DFT results

orthorhombic Ge2Si (space group #74), (100) slab, 4.0 Å layer with hydrogen surface passivation | LDA | CBM depth below vacuum: 2.63 eV
orthorhombic antimony(III) selenide, sheet, 2L | r²SCAN | CBM depth below vacuum: 4.34 eV [expt.: Sb2Se3 (Pnma): electron affinity = 4.15 eV]
Tl2O (space group R-3m), sheet, 4 layers | PBE+D4 | CBM depth below vacuum: 3.81 eV
low cristobalite (silicon dioxide), (001) slab, 8.9 Å thick layer | r²SCAN | CBM depth below vacuum: 4.30 eV [expt.: SiO2 (amorphous): electron affinity = 0.9 eV (298 K)]
MgHg2STe2 (space group P3m1), (11-20) surface, 4.5 Å film | PBEsol | CBM depth below vacuum: 3.78 eV
trigonal GaAlN2 (space group #156), (11-20) slab, 6.3 Å thick layer | HSE06@PBE | CBM depth below vacuum: 3.32 eV
Hf4TeS7, sheet | r²SCAN | CBM depth below vacuum: 5.03 eV
disilicon dinitride oxide, (110) film, ≈14 Å thick, N → As substitution at the outermost N sites | LDA | CBM depth below vacuum: 4.82 eV
SrF2, (111) film, about 10 Å thick | HSE06 | CBM depth below vacuum: 1.14 eV
delta-gallium(II) selenide, sheet, thickness 1 layer | HSE06@PBE | CBM depth below vacuum: 3.46 eV [expt.: GaSe (phase not stated): electron affinity = 3.35 eV]
monoclinic magnesium metasilicate (space group #12), (001) slab, 22.2 Å thick layer | PBE | CBM depth below vacuum: 3.32 eV
trigonal Mg2CdO3 (space group #164), (10-10) slab, 5.4 Å thick layer | PBEsol | CBM depth below vacuum: 2.33 eV
monoclinic Y2ScInN4 (space group #12), (010) slab, 6.7 Å thick layer | PBE | CBM depth below vacuum: 2.44 eV
monoclinic Pb6S5Se (space group #10), (110) slab, 11.1 Å thick layer | PBEsol | CBM depth below vacuum: 4.12 eV
cubic barium chloride, (111) slab, 8.5 Å thick layer | r²SCAN | CBM depth below vacuum: 1.29 eV
monoclinic nickel thiophosphate (space group #12), sheet, 2L | r²SCAN (remark: not the ground state) | CBM depth below vacuum: 4.89 eV
In2SeS (space group R3m), sheet, 4 layers | r2SCAN+D3(BJ) (remark: doubtful) | CBM depth below vacuum: 4.48 eV
rhombohedral Mg2Sn2As3 (space group #160), (11-20) slab, 8.1 Å thick layer | PBE | CBM depth below vacuum: 4.03 eV
rhombohedral InSbSeTe2 (space group #160), sheet, thickness 1 layer | LDA (remark: doubtful) | CBM depth below vacuum: 4.98 eV
tetragonal GeSiO4 (space group #113), (100) slab, 8.7 Å thick layer | PBE+D3(BJ) | CBM depth below vacuum: 5.48 eV
orthorhombic ZrGeTe4 (space group #36), (110) slab, 11.6 Å thick layer | PBE | CBM depth below vacuum: 4.26 eV
monoclinic TaNO (space group #12), (100) slab, 6.2 Å thick layer | PW91 | CBM depth below vacuum: 5.01 eV
Cd2AsI (space group P3m1), sheet, 1 layer | PBE+D3(BJ) | CBM depth below vacuum: 3.84 eV
tetragonal LaZnSbO (space group #129), (100) slab, 4.2 Å thick layer | optB88-vdW | CBM depth below vacuum: 2.89 eV